Simulation summary

With r²SCAN, we obtain for YC2 (space group Pa-3) a ρ of 4.18 g/cm^3, a decomposition energy ΔE_d (compound minus competing phases) of 376 meV per atom, a cohesion energy of 6.49 eV atom⁻¹ and a density of states at the Fermi level of 0.48 per eV per atom. In experiments on YC2 (I4/mmm), the density is 4.58 g/cm³ (X-ray density). In experiments on YC2 (tetragonal, I4/mmm), the cohesive energy is 6.81 eV per atom (atomization energy from thermochemical data at 298 K).
Calculations on rhombohedral ScTe2Tl (space group R-3m) (temperature: 600, bands: hse06, carriers: electrons, doping: 19) with AMSET without the carriers' screening of phonons (r²SCAN's bands fitted to HSE06's, with spin-orbit coupling) yield a thermoelectric power from AMSET for 10¹⁹ electrons/cm³ at 600 K of -346 μV/K, a peak n-type thermoelectric power factor S²σ at 600 K from AMSET of 18.6 μW/(cm K²) and a peak n-type ZT at 600 K with an assumed lattice thermal conductivity of 0.79.